Calculated properties

Q: What does PBEsol give for SrBi2O4 (space group C2/m)?
A: The static permittivity is 27.0.

Q: What does HSE06 give for CdHg3Zn2Se6 (space group P3m1)?
A: The computed band gap is 0.59 eV.

Task: estimate the Stillinger-Weber (force field) result for ordered Cd0.75Zn0.25Se (space group P-4m2).
Answer: lowest optical phonon at the zone centre (negative if imaginary) 61.86 cm⁻¹

Q: What does PBEsol give for ordered AlP0.25As0.75 (space group R3m) (at 2 GPa)?
A: The volume is 21.7 Å³/atom.